Q: What does DFT (PBEsol) give for rhombohedral Y<sub>2</sub>PoS (R-3m)?
A: The net magnetization is 0.0 μ_B/atom.

Q: What does r2SCAN meta-GGA give for tetragonal ordered PbHf<sub>0.5</sub>Ti<sub>0.5</sub>O<sub>3</sub> (P4mm)?
A: The net magnetization is 0.0 μ_B/atom.

Q: What does r2SCAN meta-GGA give for rhombohedral V<sub>2</sub>ZrO<sub>7</sub> (R-3m)?
A: The net magnetization is 0.0 μ_B/atom.

Q: What does r2SCAN+rVV10 give for monoclinic HfThTe<sub>4</sub>I<sub>4</sub> (C2)?
A: The net magnetization is 0.0 μ_B/atom.

Task: estimate the r2SCAN+rVV10 result for monoclinic Ta<sub>3</sub>Li<sub>11</sub>O<sub>9</sub>F<sub>4</sub> (Cm).
Answer: net magnetization 0.0 μ_B/atom

Task: estimate the r2SCAN meta-GGA result for Li2Sn5 (P4/mbm).
Answer: net magnetization 0.0 μ_B/atom

Task: estimate the DFT (PBE) result for rhombohedral NbSbHTe (R3m).
Answer: net magnetization 0.0 μ_B/atom

Task: estimate the r2SCAN meta-GGA result for Au3TlPbSb2 (R-3m).
Answer: net magnetization 0.0 μ_B/atom

Q: What does r2SCAN+rVV10 give for orthorhombic SnPb<sub>2</sub>F<sub>6</sub> (Pmc2<sub>1</sub>)?
A: The net magnetization is 0.0 μ_B/atom.

Q: What does r2SCAN meta-GGA give for rhombohedral Ti<sub>3</sub>B<sub>2</sub>N<sub>2</sub> (R-3m)?
A: The net magnetization is 0.0 μ_B/atom.

Q: What does r2SCAN+rVV10 give for VO(OH)2 (Pmc21)?
A: The net magnetization is 0.0 μ_B/atom.

Task: estimate the r2SCAN+rVV10 result for trigonal Th<sub>3</sub>Li<sub>2</sub>K<sub>3</sub>P<sub>4</sub> (P-3m1).
Answer: net magnetization 0.0 μ_B/atom